Simulation summary

Compound  Space group  Case  Theory  Remark  Result
thortveitite-type cobalt pyroarsenate  -  -  r2SCAN+rVV10  doubtful  directionally averaged hole effective mass (harmonic mean) 4.700 m_e
Hf6CoGa2  P-62m  Mo substituting for Hf (13-fold site), 5.56% Mo  PBEsol+DMFT  -  maximum long-time d-shell magnetic moment in the paramagnetic phase 0.204 μ_B; max. d-shell μ_inst 1.840 μ_B
triclinic In2AlBSb4  P1  neutral In-on-Al antisite, relative to the pure elements, supercell of 32 atoms  SevenNet-l3i5 (machine-learned potential)  -  formation enthalpy 0.10 eV
La3Pt2NiIn3  P-62m  -  PET-OMat-S (machine-learned potential)  -  G_H 31.38 GPa; modulus of elasticity (Hill average) 83.08 GPa; c11 115.0 GPa; c12 48.03 GPa; c13 68.62 GPa; c33 109.2 GPa
Ni2GeS4  Fd-3m  -  r2SCAN  -  heat of formation -0.34 eV/atom
orthorhombic ZrMoSi4C6  Pmm2  neutral missing Si atom (site 2 of 4), 48 atoms/cell  HSE06  -  DOS near E_F (about ±0.4 eV) 0.178 states/eV per atom
cubic FrK2As  Fm-3m  Se-for-As substitution, 1/8 substitution  r2SCAN  doubtful: the k-mesh, or the interpolation on it, may be too coarse  lattice constant a 8.394 angstrom; average bond length at the dopant site (8 nearest neighbors) 3.673 angstrom; relative change in volume per atom 0.688 %
Fe5Ir  Cmmm  -  PBEsol  -  lattice constant a 4.041 angstrom; lattice parameter b 8.642 angstrom; c-axis lattice parameter 4.040 angstrom; density 11.10 g/cm³; average nearest-neighbour interatomic distance 2.461 angstrom; smallest interatomic separation 2.442 angstrom
Au2AgZn  -  (110) film, about 10 Å thick, with In for the outermost Ag  PBEsol  doubtful  DOS near E_F (about ±0.2 eV) 0.323 states/eV per atom
rhombohedral La2Pd6B (0001)  R-3m  10.3 Å thick layer  r2SCAN  -  specific surface energy 0.93 J/m^2
C15 TiCo2  Fd-3m  La-for-Ti substitution, 1/8 substitution  AM05  doubtful: it includes the strain energy of another functional's geometry  substitution energy E_sub 1.88 eV
monoclinic CoVO4  C2/m  Hf-for-vanadium substitution, 1/6 substitution  MS-B86bl  doubtful: it includes the strain energy of another functional's geometry  substitution energy E_sub -1.36 eV